{"formula": "CrRuTa2", "sg": "Fm-3m", "case": "neutral Cr vacancy, 32-atom supercell, elemental reference states", "xc": "r2SCAN", "E_form [eV]": 1.60}
{"formula": "1T-PtS2", "sg": "P-3m1", "case": "Cd substituting for Pt, 1 in 9", "xc": "rVV10", "theoretical highest occupied to lowest unoccupied eigenvalue gap [eV]": 0.000}